Calculated properties

At the HSE06 hybrid DFT level, Ti9Hf2SbO24 in P2, #3 shows a ΔEf of -3.1 eV atom⁻¹.
According to r2SCAN+rVV10, La3Cu3As4 in I-43d has a ΔEf of -1.0 eV atom⁻¹.
At the r2SCAN meta-GGA level, ThMg2Ca2Ge3O12 in I41/acd, #142 shows a ΔEf of -2.8 eV atom⁻¹.
At the HSE06 hybrid DFT level, AlLaSr2O5 in Ima2, #46 shows a ΔEf of -3.1 eV atom⁻¹.
According to r2SCAN meta-GGA, Ti20CsN24 in P-3m1, #164 has a ΔEf of -1.7 eV atom⁻¹.
According to r2SCAN+rVV10, Au3TaSe4 in P-43m has a ΔEf of -0.3 eV atom⁻¹.
At the r2SCAN meta-GGA level, SnZr3 in Cmcm, #63 shows a ΔEf of -0.4 eV atom⁻¹.
At the r2SCAN meta-GGA level, MgPtO4H2 in P63/m, #176 shows a ΔEf of -1.4 eV atom⁻¹.